DFT results

formula  symmetry  case  theory  remark  result
low quartz (SiO₂)  -  S atom occupying an O lattice site neighboring Li at an interstitial site (S_O–Liᵢ), net spin 1 μB at charge 0 and 0 μB at charge -1  DFT (r2SCAN)  one charge is never the lowest (negative U); the carrier moves to other atoms on the way, and a lower barrier may exist; such barriers missed their lab check, and real ones can be far lower  Marcus capture barrier (hole capture at charge -1) 1.01 eV
C  Fd-3m, no. 227  substitutional As atom neighboring H at an interstitial site (As_C–Hᵢ), net spin 1 μB at charge +1 and 0 μB at charge 0, in a metastable form at charge +1  hybrid DFT (HSE06)  the pair isn't bound at some charges; such barriers missed their lab check, and real ones can be far lower  Marcus capture barrier (hole capture at charge 0) 1.34 eV
4H-SiC  -  C vacancy neighboring H at an interstitial site (V_C–Hᵢ), on the quasi-cubic site of C, net spin 0 μB at charge +1 and 1 μB at charge 0  hybrid DFT (HSE06)  such barriers missed their lab check, and real ones can be far lower  Marcus capture barrier (electron capture at charge +1) 0.32 eV; classical capture barrier from the configuration-coordinate curves (hole capture at charge 0) 1.53 eV; Marcus capture barrier (hole capture at charge 0) 1.35 eV
monoclinic HfO₂  P2₁/c, no. 14  Al atom occupying a Hf lattice site neighboring an Al atom occupying a Hf lattice site (Al_Hf–Al_Hf), net spin 1 μB at charge -1 and 0 μB at charge -2, in a metastable form at charge -2  HISS  one charge is never the lowest (negative U); one vibration describes it poorly; the carrier changes its orbital on the way; the host also self-traps holes; such barriers missed their lab check, and real ones can be far lower  Marcus capture barrier (hole capture at charge -2) 0.00 eV